According to rev-vdW-DF2, CH2C(C)CH2 adsorbed on the Ru(10-11) surface has a closest C(ads)–Ru(surf) contact of 2.02 Å, a longest intra-adsorbate C-C bond length of 1.47 Å and a maximum C-H bond length within the adsorbate of 1.10 Å.